DFT results

MgTa2Ru3 [P4/mmm] | r2SCAN | volume per atom 15.6 A^3/atom
Mn4Fe2Ga3 [No. 139] | r2SCAN | incompressibility 108 GPa
Fe5Ni [No. 65] | r2SCAN | elongation of the Wulff shape 1 | flatness of the equilibrium crystal habit 1.017 | mean specific surface energy of the Wulff polyhedron 2.50 J/m^2 | energy of formation of a 5 nm nanocrystal 0.181 eV per atom | Wulff shape sphericity Ψ 0.96
SrCa5O6 [No. 12] | LDA | theoretical min. direct gap 3.59 eV
Ba5Ti2N6 [No. 2] | HSE06 | theoretical min. direct gap 2.50 eV | theoretical SOC-corrected band gap 2.42 eV
Nb5Ir [No. 65] | r2SCAN | volume per atom 17.2 A^3/atom
Sc3SiN2 [No. 194] | r2SCAN | theoretical density 3.83 g/cc | formation energy ΔEcp relative to the most competing phases 98 meV per atom | cohesive energy Ec 6.03 eV per atom | density of states at the Fermi level 0.18 per eV per atom
YNi4Ge2 [P42/mnm], (310) surface, no spin | r2SCAN | electron work function 4.05 eV